Calculated properties

Within DFT (r2SCAN), beryllium aluminum tin nitride (BeAl2SnN4) [No. 31] (species: H2) is found to have an exothermicity of the H2 uptake reaction of 1.23 eV per molecule and a gravimetric H2 uptake in the first step of 0.42 %.